Calculated properties

With HSE06 hybrid DFT, we obtain for Au on Si's site next to interstitial Li in diamond cubic Si (Fd-3m) (charge +1, spin 3/2, about C3v symmetry, nucleus: Au with 4 Si at 2.42 to 2.47 Å and 1 Li at 2.47 Å, part of the defect and with the most spin) (remark: transition-metal guests' couplings missed their lab check; the ground state is unsure; the orbital term is left out, and may be large) a principal ¹⁹⁷Au hyperfine value (smallest in size) of -27.7 MHz, a principal ¹⁹⁷Au hyperfine value (middle in size) of -29.3 MHz, a principal ¹⁹⁷Au hyperfine value (largest in size) of -29.3 MHz and a core-polarization part of the isotropic ¹⁹⁷Au hyperfine coupling of -3.34 MHz.